At the DFT-r2SCAN level, a Ge-site vacancy close to the SiO2/Si0.25Ge0.75(001) interface with relaxed Si0.25Ge0.75 (3.3 Å into the Si0.25Ge0.75 from interface 2, at a site bonded to 3 Ge + 1 Si) (remark: one site in one model; one charge is only metastable; a nearby site is lower; a lower state of another sort isn't counted; the same calculation in HSE06 missed its lab check) shows an ε(+1/0) − E_VBM, Si0.25Ge0.75 of -0.38 eV, an ε(0/-1) − E_VBM, Si0.25Ge0.75 of -0.03 eV and an ε(-2/-3) − E_VBM, Si0.25Ge0.75 of 0.82 eV.